Q: What does r²SCAN ΔSCF give for the S$_{\mathrm{Si}}$–Bi$_{\mathrm{Si}}$ center in Si-I (charge +1, atom: Bi with 3 Si at 2.63 Å and 1 S at 3.16 Å, part of the defect) (remark: such values missed their lab check, which had only other elements; one k-point can split like atoms by about 0.3 eV; the frozen core may make Bi's shifts too large)?
A: The Bi 4f XPS chemical shift vs. Bi on the Si site (q = +1) is -0.77 eV, the initial-state contribution to the Bi 4f core-level shift relative to substitutional Bi on the Si site in charge state +1 is -0.77 eV and the final-state contribution to the Bi 4f core-level shift relative to Bi on the Si site in charge state +1 is 0.00 eV.

Q: What does PBEsol ΔSCF on r²SCAN geometries give for Bi$_{\mathrm{Sn}}$ in rutile SnO$_2$ (charge -1, atom: Bi with 6 O at 2.22 to 2.27 Å, part of the defect) (remark: such values missed their lab check, which had only other elements; the frozen core may make Bi's shifts too large; less sure, as charge may have moved towards the hole)?
A: The Bi 4f XPS chemical shift vs. Bi on the Sn site (q = +1) is -2.04 eV.